Computed values

With hybrid DFT (HSE06), we obtain for BaCaSb [P4/nmm, no. 129] (remark: doubtful: it includes the strain energy of another functional's geometry) a formation enthalpy of -0.93 eV atom⁻¹.

Calculations on Mo3S2Se3Te [Cm, no. 8] with r2SCAN+D3(BJ) yield a formation enthalpy of -0.76 eV atom⁻¹.